With PET-OMat-S (machine-learned potential), we obtain for trigonal Ag2CuSn (space group P3m1) a volume of 18.6 Å³ per atom.
Calculations on tetragonal CdAlInTe4 (space group I-4) with PBE yield a volume of 35.4 Å³ per atom.